Computed values

Bi$_{2}$PtSr$_{3}$ (No. 62) | r2SCAN+rVV10 | average volume per atom 32.8 Å³ per atom